Simulation summary

HSE06 gives N on O's site in BaAl(BO3)F2 in P-62c a (+3/+2) triple donor level above the valence band of 0.94 eV, a (+3/+2) triple donor level below the conduction band of 7.36 eV, a (0/−1) acceptor level above the valence band of 3.42 eV and a (0/−1) acceptor level below the conduction band of 4.88 eV.
r2SCAN with HSE06 band edges gives C on O's site in Zr3O3N2 in Cm (site 2a at 0.55 0 0.01) (remark: further charges may be stable) a no. of unpaired e⁻ (charge +4) of 0.00, a no. of unpaired e⁻ (charge +3) of 1, a no. of unpaired e⁻ (charge +2) of 0.00 and a no. of unpaired e⁻ (charge -2) of 0.00.
r2SCAN+rVV10 with HSE06 band edges predicts that S vacancy in CsDyS4 in P4/nbm (remark: 4f levels left out) has a (0/−1) acceptor level above the valence band of 1.54 eV, a (0/−1) acceptor level below the conduction band of 0.45 eV, a (−1/−2) double acceptor level above the valence band of 1.58 eV and a (−1/−2) double acceptor level below the conduction band of 0.42 eV.
HSE06 predicts that the point defect $\mathrm{Vac_{Zr}}$ in CuInZrSe$_3$ in Cmcm has a (0/−1) acceptor level above the valence band of 0.00 eV, a (0/−1) acceptor level below the conduction band of 0.79 eV, a (−1/−2) double acceptor level above the valence band of 0.00 eV, a (−1/−2) double acceptor level below the conduction band of 0.79 eV, a (−2/−3) triple acceptor level above the valence band of 0.00 eV and a (−2/−3) triple acceptor level below the conduction band of 0.79 eV.
r2SCAN with HSE06 band edges predicts that Al on Zn's site in MgZn7Se8 in F-43m (site 24g at 0 0.25 0.25) has a (+1/0) donor level above the valence band of 2.47 eV and a (+1/0) donor level below the conduction band of 0.02 eV.
HSE06 gives a defect pair of a substitutional vanadium impurity at the Si site and F at an interstitial site in 4H-silicon carbide a total magnetization for charge state q = +2 of 0 Bohr magnetons, a total magnetization for charge state q = +1 of 1 Bohr magnetons, a total magnetization for charge state q = 0 of 0 Bohr magnetons, a total magnetization for charge state q = -1 of 1 Bohr magnetons and a total magnetization for charge state q = -2 of 2 Bohr magnetons.
r²SCAN gives the Tb$_3$Mn$_3$Ga$_2$Si (0001) surface in P$\bar{6}$2m (top layer Tb$_3$Si, then Mn$_3$Ga$_2$) an electron work function of 3.4 eV.
r²SCAN gives the Ba$_9$Sn$_3$N$_2$ (10$\bar{1}$0) surface in P$\bar{3}$m1 (top layer a half layer of BaSn, then 2 Ba) a displacement of surface barium atoms away from the middle of the slab of -0.26 Å and a displacement of surface tin atoms away from the middle of the slab of -0.50 Å.
HSE06 predicts that Ga on Sb's site next to a vacancy of Sb in zinc-blende GaSb in F-43m (remark: Ga_Sb–v_Sb(-3) can rearrange into a lower defect; the host may rearrange around Ga_Sb–v_Sb(-3); Ga_Sb–v_Sb can rearrange into a lower defect; shallow levels aren't counted) has a lowest stable charge state of -3 e.
r2SCAN+rVV10 predicts that the AgCd$_2$GaSe$_4$ (101) surface in I$\bar{4}$2m (top layer a half layer of Ag, then Se) has a direction-averaged surface stress (tensile positive) of -0.1 N/m.
r2SCAN+rVV10 with HSE06 band edges gives Nb on Mo's site in HfMo2O8 in P-31c a no. of unpaired e⁻ (charge +3) of 0.00, a no. of unpaired e⁻ (charge +2) of 1, a no. of unpaired e⁻ (charge +1) of 0.00 and a no. of unpaired e⁻ (charge -1) of 0.00.
r²SCAN predicts that the Y$_2$Fe$_{17}$C$_3$ (10$\bar{1}$1) surface in R$\bar{3}$m (top layer Fe, then Fe and Fe$_4$C) has an electron work function of 4.1 eV.